Task: estimate the DFT (PBEsol) result for Sc<sub>4</sub>Co<sub>2</sub>PdZn in R-3m (magnetic moments reversed on every other (10-10) plane).
Answer: density of states N(E) averaged over approximately E<sub>F</sub> ± 0.4 eV 0.672 states/eV per atom, maximum local spin moment 0.000 Bohr magnetons and relative energy (reference: run with ferromagnetic initial moments) -5.13 meV per Co atom

Q: What does r²SCAN+D3(BJ) give for HfZrV<sub>2</sub>Se<sub>8</sub> in P2/m (at a pressure of 1 GPa)?
A: The density of states N(E) averaged over approximately E<sub>F</sub> ± 0.4 eV is 0.355 states/eV per atom, the spin polarization around the Fermi energy is 64.40 % and the maximum local spin moment is 1.458 Bohr magnetons.

Task: estimate the rev-vdW-DF2 result for In<sub>2</sub>GaSb<sub>3</sub> in C2/m (C2/m atomic arrangement).
Answer: density of states N(E) averaged over approximately E<sub>F</sub> ± 0.4 eV 0.581 states/eV per atom

Task: estimate the r2SCAN meta-GGA result for Lu<sub>3</sub>Fe<sub>2</sub>Co<sub>6</sub>Ni in R-3m.
Answer: density of states N(E) averaged over approximately E<sub>F</sub> ± 0.4 eV 0.817 states/eV per atom, spin polarization around the Fermi energy -57.36 % and maximum local spin moment 2.753 Bohr magnetons

Q: What does WC give for FePb<sub>4</sub> in P4/mcc (remark: doubtful)?
A: The density of states N(E) averaged over approximately E<sub>F</sub> ± 0.4 eV is 0.703 states/eV per atom.

Task: estimate the DFT (PBEsol) result for Al<sub>5</sub>Cd in Pmma.
Answer: density of states N(E) averaged over approximately E<sub>F</sub> ± 0.4 eV 0.386 states/eV per atom

Task: estimate the rVV10 result for NbMoSe4 in Pmmn.
Answer: density of states N(E) averaged over approximately E<sub>F</sub> ± 0.4 eV 0.601 states/eV per atom, G<sub>Hill</sub> 24.71 GPa, E<sub>Hill</sub> 63.26 GPa and ν<sub>VRH</sub> 0.280

Task: estimate the r²SCAN+D3(BJ) result for Ge<sub>5</sub>SSe<sub>5</sub>Te<sub>4</sub> in P3m1.
Answer: density of states N(E) averaged over approximately E<sub>F</sub> ± 0.4 eV 0.424 states/eV per atom